Calculated properties

[SevenNet-l3i5 (machine-learned potential)] rhombohedral Li8HfO6 [R-3]: E_form = -2.23 eV atom⁻¹
[PBE] hexagonal SnGe [P63mc]: modulus of rigidity (Hill average) = 28.71 GPa, Young's modulus (Voigt–Reuss–Hill average) = 71.26 GPa, elastic stiffness constant C11 = 87.46 GPa, elastic stiffness constant C12 = 28.79 GPa, elastic stiffness constant C13 = 19.42 GPa, elastic stiffness constant C33 = 102.7 GPa
[LAK] Ni3Sn2In2 [C2/m] (remark: doubtful: it includes the strain energy of another functional's geometry): E_form = -0.05 eV atom⁻¹
[PBE] WMoSe3Te, nanosheet, uniaxially strained in-plane by +1.5%, normal to a shortest lattice vector: electron effective mass m* = 0.46 m_e
[LDA] CoVTe4 [Cmmm]: crystallographic density D_x = 7.508 g/cm^3, mean nearest-neighbour (NN) spacing = 2.516 Å, a-axis lattice constant = 8.465 Å, lattice parameter b = 8.667 Å, lattice constant c = 3.740 Å, ⟨d_NN⟩ (Te site, 3-fold coordination) = 2.550 Å
[PBEsol+SOC] cubic LuYOsCu [F-43m], constrained to the LuYOsAg lattice: calculated E_gap = 0.00 eV
[r2SCAN] orthorhombic HfTiN2 [Pmmn]: E_form = -1.82 eV atom⁻¹
[PBE0@PBE] trigonal GaAl2P3 [P3m1], ε_biax = -1.6% in the (0001) plane: calculated E_gap = 2.69 eV